Calculated properties

With r2SCAN, we obtain for LiNaO in F-43m (remark: doubtful: the cell and its end members may not have kept one structure) an energy of mixing ΔE_mix (reference states: Na2O and Li2O, both in space group Fm-3m) of 134.1 meV/atom.